GGA-PBE gives PdZnP4 (space group Pc) (-3% uniaxial strain along [001]) (remark: doubtful: the gap is so narrow that the bands may be inverted) a directionally averaged hole effective mass (harmonic mean) of 0.518 m0.
GGA-PBEsol gives BiC₂CuO₆ (space group R3̄, No. 148) (remark: doubtful) a directionally averaged hole effective mass (harmonic mean) of 2.858 m0.